DFT results

| Formula | System | Theory | Remark | Calculated doped-minus-undoped band gap difference using the host-like band edges [eV] |
|---|---|---|---|---|
| CdTe (F-43m) at a substitutional I doping level of 2.3×10²⁰ cm⁻³ (Te-site dopant fraction x = 1.56%) | neutral dopants in a periodic supercell, lattice constants fixed at the undoped r2SCAN+rVV10 values, without SOC | DFT (r2SCAN) | the same calculation in HSE06 missed its lab check | -0.007 |
| In$_{2}$O$_{3}$:Sb (Ia-3, [Sb] = 4.8×10²⁰ cm⁻³, 1.56% of In sites) | neutral dopants periodically arranged on sites with 6-fold oxygen coordination, undoped lattice constants from r2SCAN, SOC omitted | DFT (r2SCAN) | the same calculation in HSE06 missed its lab check | -0.099 |
| AlP (F-43m) at a substitutional Zn doping level of 7.6×10²⁰ cm⁻³ (Al-site dopant fraction x = 3.12%) | periodic charge-neutral doping, pristine r2SCAN lattice constants, SOC not included | TASK on r2SCAN geometries | the same calculation in HSE06 missed its lab check | -0.062 |
| BAs (F-43m) with Te on 1.56% of the As sites (5.7×10²⁰ cm⁻³) | periodic array of neutral dopants, at the undoped r2SCAN lattice, no spin-orbit coupling | DFT (r2SCAN) | the same calculation in HSE06 missed its lab check | -0.030 |
| InAs (F-43m) at a substitutional Pb doping level of 2.8×10²⁰ cm⁻³ (In-site dopant fraction x = 1.56%) | neutral dopants in a periodic supercell, lattice constants fixed at the undoped r2SCAN+rVV10 values, without SOC | TASK on r2SCAN geometries | the same calculation in HSE06 missed its lab check; dopant states pin the Fermi level, so the carrier count is an estimate | -0.153 |
| Si3Ge (P-4m2) with Sb on 1.04% of the Si sites (3.8×10²⁰ cm⁻³) | ordered alloy, periodic array of neutral dopants, site beside 2 Si and 2 Ge, at the undoped r2SCAN lattice, site symmetry mm2, no spin-orbit coupling | HSE06 on r2SCAN geometries | this method missed its lab check; another form is close in energy, and other methods may prefer it | -0.034 |
| AlP:Be (F-43m, [Be] = 1.5×10²¹ cm⁻³, 6.25% of the Al sublattice) | periodic charge-neutral doping, pristine r2SCAN lattice constants, SOC not included | HSE06 on r2SCAN geometries | this method missed its lab check | -0.041 |
| BAs:Sn (F-43m, [Sn] = 2.3×10²¹ cm⁻³, 6.25% of the B sublattice) | periodic charge-neutral doping, pristine r2SCAN lattice constants, SOC not included | DFT (r2SCAN) | the same calculation in HSE06 missed its lab check | -0.215 |
| In2O3 (Ia-3) with Br on 4.17% of the O sites (1.9×10²¹ cm⁻³) | periodic array of neutral dopants, at the undoped r2SCAN lattice, no spin-orbit coupling | TASK on r2SCAN geometries | the same calculation in HSE06 missed its lab check | -0.057 |
| InP:Al (F-43m, [Al] = 1.2×10²¹ cm⁻³, 6.25% of the In sublattice) | neutral dopants in a periodic supercell, lattice constants fixed at the undoped r2SCAN+rVV10 values, without SOC | HSE06 on r2SCAN geometries | this method missed its lab check | 0.059 |
| CdTe (F-43m) at a substitutional As doping level of 2.3×10²⁰ cm⁻³ (Te-site dopant fraction x = 1.56%) | neutral dopants in a periodic supercell, lattice constants fixed at the undoped r2SCAN+rVV10 values, without SOC | TASK on r2SCAN geometries | the same calculation in HSE06 missed its lab check | -0.050 |
| GaAs:Y (F-43m, [Y] = 1.4×10²¹ cm⁻³, 6.25% of the Ga sublattice) | periodic charge-neutral doping, pristine r2SCAN lattice constants, SOC not included | DFT (r2SCAN) | the same calculation in HSE06 missed its lab check | 0.224 |
| BAs:Zn (F-43m, [Zn] = 2.3×10²¹ cm⁻³, 6.25% of the B sublattice) | periodic charge-neutral doping, pristine r2SCAN lattice constants, SOC not included | HSE06 on r2SCAN geometries | this method missed its lab check | -0.320 |
| InSb (F-43m) at a substitutional Cd doping level of 9.0×10²⁰ cm⁻³ (In-site dopant fraction x = 6.25%) | neutral dopants in a periodic supercell, lattice constants fixed at the undoped r2SCAN+rVV10 values, without SOC | HSE06 on r2SCAN geometries | this method missed its lab check | 0.008 |
| InGaZnO$_{4}$ (R3m) containing 1.4×10²¹ cm⁻³ of Sc_Zn defects (11.1% of Zn sites) | ordered uncharged dopants in a crystal with separate gallium and zinc layers, r2SCAN-optimized lattice of the undoped material, spin-orbit effects ignored | TASK on r2SCAN geometries | the same calculation in HSE06 missed its lab check | 0.154 |
| Zn$_{2}$SnO$_{4}$ (P$_{4122}$) with Ge at 3.1×10²¹ cm⁻³ on 25% of Sn sites | periodic charge-neutral doping, pristine r2SCAN lattice constants, SOC not included | HSE06 on r2SCAN geometries | this method missed its lab check; other states lie between the host-like edges | -0.052 |
| BAs:Se (F-43m, [Se] = 1.1×10²¹ cm⁻³, 3.12% of the As sublattice) | periodic charge-neutral doping, pristine r2SCAN lattice constants, SOC not included | TASK on r2SCAN geometries | the same calculation in HSE06 missed its lab check | -0.026 |
| InSb (F-43m) at a substitutional S doping level of 2.3×10²⁰ cm⁻³ (Sb-site dopant fraction x = 1.56%) | neutral dopants in a periodic supercell, lattice constants fixed at the undoped r2SCAN+rVV10 values, without SOC | LAK on r2SCAN geometries | the same calculation in HSE06 missed its lab check | -0.113 |